r2SCAN+U gives Cd2Ga3CrO8 in R-3m an effective mass of electrons of 0.28 m_0.